Calculated properties

[DFT (r2SCAN)] La2Rh4Ga3Al (P-4m2), neutral Rh-on-Ga antisite (5-fold site), 30-atom cell: average displacement of first-nearest-neighbor atoms away from the defect site = 0.012 Å, largest host-atom relaxation distance = 0.414 Å
[DFT (r2SCAN)] ordered Sn0.5Ge0.5Te (No. 43), point defect V_{Ge}^{0}, 32 atoms/cell: average displacement of first-nearest-neighbor atoms away from the defect site = 0.110 Å, largest host-atom relaxation distance = 0.360 Å
[DFT (r2SCAN)] La8P3Se5 (R-3m), neutral Se vacancy (site 3 of 3), 32-atom cell: average displacement of first-nearest-neighbor atoms away from the defect site = 0.005 Å, largest host-atom relaxation distance = 0.038 Å
[DFT (r2SCAN)] MgCd2Zn3O6 (Pm), neutral Zn-on-Cd antisite (site 1 of 2), 24-atom cell: average displacement of first-nearest-neighbor atoms away from the defect site = -0.165 Å, largest host-atom relaxation distance = 0.219 Å